Q: What does HISS give for CrZrHf2N2 (Amm2) (remark: doubtful)?
A: The volume is 14.7 Å³ per atom.